Calculated properties

Q: What does HSE give for a (112̄0)-oriented BaPt₂In surface (P6₃/mmc) (11.6 Å slab) (remark: doubtful: it includes the strain energy of another functional's geometry)?
A: The surface energy is 0.8 J/m2.

Task: estimate the GGA-PBEsol result for V_Mg× (site 3 of 3) in Mg₃GaAlN₄ (Cc) (36-atom supercell) (remark: doubtful: the moment doesn't fit the electron count, so bands are partly filled on this k-mesh).
Answer: net spin moment of the cell 0.740 μB and largest spin moment on one atom 0.097 μB

Q: What does HSE give for Ta₂Mo₂Si₂BC₅ (P3m1) (far configuration) (remark: doubtful: it includes the strain energy of another functional's geometry)?
A: The interaction energy of the pair (negative for attraction) is 0.519 eV.

Task: estimate the GGA-PBEsol result for Lu substituting for V in VPd3 (Pm-3m) (1 in 8).
Answer: density of states within about 0.4 eV of the Fermi level 0.901 states/eV per atom, spin polarisation near the Fermi level 68.02 %, net spin moment of the cell 7.299 μB and largest spin moment on one atom 1.359 μB

Q: What does GGA-PBEsol give for Ru₃Rh₃Co (R3m)?
A: The volume is 13 Å³/atom.

Task: estimate the HSE result for Al_Zn (next to 2 Pt and 1 Zn) in Y₂PtZn₃ (Pmm2) (1/24 substitution).
Answer: density of states within about 0.4 eV of the Fermi level 0.522 states/eV per atom

Q: What does GGA-PBEsol give for MnCuIn2 (P4/mmm)?
A: The longitudinal speed of sound in a polycrystal is 4.079 km/s, the transverse speed of sound in a polycrystal is 2.059 km/s and the elastic Debye temperature is 270.3 K.

Task: estimate the HISS result for the (110) surface of Mg3ZnAl (C2/m) (16.7 Å film).
Answer: density of states within about 0.2 eV of the Fermi level 0.352 states/eV per atom

Q: What does r2SCAN+D3(BJ) give for a (110)-oriented Sc₃Pd₂Cu surface (P4/mmm) (4.6 Å slab)?
A: The surface energy is 1.6 J/m2.

Q: What does MACE-MPA-0 (machine-learned potential) give for ordered In₀.₂Al₀.₈P₀.₈As₀.₂ (Imm2)?
A: The shear modulus (Hill average) is 39.26 GPa, the Young's modulus (Hill average) is 102.4 GPa, the Poisson's ratio (Hill average) is 0.304, the Vickers hardness (empirical estimate) is 5.928 GPa, the longitudinal speed of sound in a polycrystal is 6.656 km/s and the transverse speed of sound in a polycrystal is 3.531 km/s.

Task: estimate the r2SCAN+D3(BJ)-ATM result for Ta₃WRu₂ (Imma).
Answer: formation energy -0.3 eV/atom

Task: estimate the r²SCAN result for a (010)-oriented Pt₂B surface (Fddd) (4.3 Å slab).
Answer: mean distance to the nearest neighbour 2.122 Å, distance between the film's outermost nuclei 2.540 Å and shortest distance between two atoms 2.101 Å